DFT results

We ran MACE-MPA-0 (machine-learned potential) on NaInW2O8 in P2 and found that its energy relative to the P2/c order with 0% unlike pairs is 9.748 meV/atom.